First-principles data

According to LDA+U, double perovskite Ba2MnWO6 (Fm-3m) (remark: not the ground state) has a frequency of the lowest Γ-point optical mode (negative values denote imaginary frequencies) of 75.20 1/cm.